Computed values

[r2SCAN with a full core hole] amorphous InGaZnO4 (cooled at 3 K/ps), O atom (neighbours Ga at 1.83 Å (which has 4 O), Ga at 1.84 Å (4 O), In at 2.33 Å (4 O); 3.62 Å from the defect) at an O vacancy (charge 0; the missing O was bonded to 1 In, 1 Ga and 1 Zn; nearest metals Zn at 1.5 Å, In at 1.6 Å, Ga at 2.6 Å, Ga at 3.3 Å and In at 3.7 Å), 1 eV broadening, energy scale calibrated to ZnO's measured peak (remark: not checked against measurements; a learned potential made the glass): O K-edge XAS peak cross-section (1st of 3 peaks) = 1.12 Mb, cross section at the 2nd of 3 maxima in the O K-edge NEXAFS = 0.72 Mb, O K-edge XANES peak cross-section (peak 3 of 3) = 0.54 Mb